HSE06 on r2SCAN geometries run on InGaZnO4 (amorphous, low density, 5.24 g/cm³), O atom (bonded to 2 Ga and 1 Zn at 1.81 to 2.25 Å), sample 2, generated by quenching, no defect introduced (remark: such values missed their lab check; a learned potential made the glass) finished: NQCC C_Q for ¹⁷O = 5.75 MHz